Au₂Ag₄InSn₃ [Amm2] by vdW-DF3-opt2 (remark: doubtful: it includes the strain energy of another functional's geometry) => AuAg₂In₂–AuAg₂Sn₂ mixing energy (I4mm endmembers as reference) 3.800 meV atom⁻¹